Task: estimate the r²SCAN+rVV10 result for AgSb4Se7 in P-3m1.
Answer: V/N 25.8 Å³ per atom

Q: What does r2SCAN give for a (103)-oriented Pd2SrSb2 surface in P4/nmm?
A: The E_surf is 0.71 J/m2.

Task: estimate the r2SCAN result for Al3Co4Mn in Pmmm.
Answer: shear modulus μ 119 GPa and tensile modulus 290 GPa

Q: What does r²SCAN+DMFT at 600 K, paramagnetic give for RuMg3O6 in R-3?
A: The largest unscreened (instantaneous) local moment along one axis within DMFT is 2.43 μB, the max. long-lived local moment mz (DMFT, PM phase) is 2.00 μB and the DMFT band gap in the paramagnetic phase is 0.0 eV.

In the lab, NaAlO2 (R-3m) shows a density of 3.61 g/cm³ (α-NaFeO2 type, high-pressure form, synthesised at 110 kbar and 900 C).
Task: estimate the r2SCAN result for alpha-NaAlO2 in R-3m.
Answer: theoretical density 3.62 g cm⁻³, energy above the convex hull of competing phases 29 meV/atom and E_coh 5.37 eV per atom

Task: estimate the HSE06 result for Ag2HgSiSeS3 in Cm.
Answer: V/N 23.4 Å³ per atom

Experiment gives GeO2 (P42/mnm) a refractive index of 2.016 (crystalline, 6-coordinated Ge, at 589 nm, mean over crystal directions if anisotropic). Experiment gives GeO2 (hexagonal, P3121) a size of the birefringence of 0.04.
Q: What does an independent-particle absorption spectrum (r²SCAN, shifted to G0W0's gap) give for argutite (GeO2) (gap: G0W0, wavelength: 589, thickness: 500)?
A: The calculated offset of the absorption edge above Eg is 0.83 eV, the RI at 589 nm is 1.90 and the Δn at 589 nm is 0.073.

Task: estimate the HSE06 result for MnPt2Se6 in P-31m.
Answer: calculated Eg 0.46 eV

Q: What does PBEsol give for the (110) surface of TiV5 in C2/m?
A: The work function is 3.94 eV.

Q: What does r2SCAN give for Al3YN4 in Pmn2_1?
A: The formation enthalpy is -1.58 eV per atom.

Measurements on WFeO4 (P2/c) find a formation enthalpy of -1154.8 kJ/mol (ferberite, 298.15 K).
Task: estimate the r²SCAN+U result for ferberite (WFeO4).
Answer: formation enthalpy -2.04 eV per atom

Task: estimate the r²SCAN+U result for Mn2BaO4 in Pbcm.
Answer: theoretical density 5.55 g cm⁻³ and energy above the convex hull of competing phases 63 meV/atom

Task: estimate the AFQMC on cohesion (against r²SCAN) result for Ca2O2F2 in C2/m.
Answer: AFQMC correction to E_coh -0.14 eV per atom

Q: What does HSE06 give for Mg2BaS3 in Cmcm?
A: The calculated smallest direct band-gap energy Eg,dir is 3.86 eV.

Q: What does r²SCAN+rVV10 give for BiTlNa2 in Pmmn?
A: The net magnetic moment μ is 0.00 μB/atom.

Q: What does r2SCAN give for LiSbSe2 in R-3m?
A: The formation enthalpy is -0.70 eV per atom.